We ran rev-vdW-DF2 on the reaction Ti(CH3CH(CH3)O)2(NH)* + H* → Ti(CH3CH(CH3)O)(NH)* + CH3CH(CH3)OH* on N/Ti-terminated TiN(100) (remark: the saddle is only one stage's, and another may be higher; DFT didn't follow the whole path) and found that its breaking Ti-O bond distance at the TS is 3.35 angstrom, its d_TS(O-H), forming bond is 1.01 angstrom, its magnitude of the imaginary frequency at the transition state in the rigid-slab approximation is 36 cm^-1, its net Bader charge of the adsorbate at the transition state is -0.46 e and its ZPE correction to the forward barrier is 0.15 eV.

When the reaction Ti(CH3CH(CH3)O)(CH3C(CH3)O)* → Ti(CH3CH(CH3)O)* + CH3C(CH3)O* on Si-terminated C49-TiSi2(021) (axes a < c < b) is calculated with rev-vdW-DF2 (remark: the surface itself rearranges), the breaking Ti-O bond distance at the TS is 2.58 angstrom, the magnitude of the imaginary frequency at the transition state in the rigid-slab approximation is 37 cm^-1, the net Bader charge of the adsorbate at the transition state is -0.16 e and the ZPE correction to the forward barrier is -0.03 eV.